Calculated properties

compound  space group  system  theory  E_vac − E_VBM [eV]
Be1 Cd1 Te2  I-42d, No. 122  (1 0 2) surface plane  r²SCAN+rVV10  5.55
Ba2 O6 Ta1 Tl1  R-3, No. 148  (11-20) surface plane  DFT (r2SCAN)  6.00
Ca4 Li2 Si1 Te3  Pmmn, No. 59  (1 0 2) surface plane  DFT (r2SCAN)  2.90
Ga1 In1 O6 Te1  P321, No. 150  (30-32) surface plane  DFT (r2SCAN)  7.47
Nb5 O15 V1  P-1, No. 2  (1 0 0) surface plane  DFT (r2SCAN)  6.62
Be3 S1 Se2  Cmc21, No. 36  (1 0 0) surface plane  r²SCAN+rVV10  6.51
Mg2 O3 Zn1  C2/m, No. 12  (1 0 -1) surface plane  DFT (r2SCAN)  5.21
lithium chromate (Li2CrO4)  R-3, No. 148  (21-31) surface plane, no spin  r²SCAN+U  7.12
Ca1 S4 Tl2  R-3m, No. 166  (0001) surface plane  r²SCAN+rVV10  6.19
Be2 O1 S1  I-42d, No. 122  (1 0 2) surface plane  DFT (r2SCAN)  6.43
CaFe2O4-type BaLa2O4  -  (0 0 1) surface plane  DFT (r2SCAN)  4.54
Th2TiO6  C2/c  (11-2) surface  DFT (r2SCAN)  6.44